r2SCAN predicts that BaSrAuSi3 in Fmmm has a bulk modulus B0 of 66 GPa.

r2SCAN predicts that MnPd5Zn4 in P4/mmm has a bulk modulus B0 of 157 GPa.